Calculated properties

BEEF-vdW run on cubic GaIr2Mn [Fm-3m] finished: D(E) averaged from about 0.4 eV below to about 0.4 eV above EF = 0.546 states/eV per atom, near-EF spin polarization = 88.56 %, largest single-site spin moment (m_max) = 3.400 Bohr magnetons
DFT-LDA run on MgRuRhSi [F-43m], (110) surface, 10.5 Å film (remark: doubtful: it includes the strain energy of another functional's geometry) finished: surface energy = 2.11 J m-2
DFT (PBEsol) run on tetragonal Ru5Nb2Ti3 [P4/mmm], (101) surface, 9.0 Å film finished: workfunction = 4.02 eV
DFT (PBEsol) run on tetragonal Cd3PbSe4 [I-42m] finished: total (electronic + ionic) dielectric constant = 11.5